First-principles data

At the HISS level, the point defect Sb(Ge) in Zr4Ru7Ge6 (zirconium ruthenium germanide) (space group Im-3m) (1 in 12) shows an electronic density of states near the Fermi level (within about 0.4 eV) of 0.353 states/eV per atom. At the optPBE-vdW level, Hf2Zr16Zn3N3 (space group P-1) (far pair) shows an electronic density of states near the Fermi level (within about 0.4 eV) of 0.853 states/eV per atom.